[r²SCAN] O6TiZr2 (P4_2/mnm): bulk modulus K = 220 GPa
[r2SCAN+rVV10] Hg2MgSSe2 (Cmc2_1): bulk modulus K = 55 GPa